Calculated properties

Ag₁₂SnGeS₂O₁₆ [I4̄m2] was studied in r2SCAN meta-GGA, where its E_mix (ref. Ag₆GeSO₈ and Ag₆SnSO₈, both I41/amd) equals 0.398 meV/atom.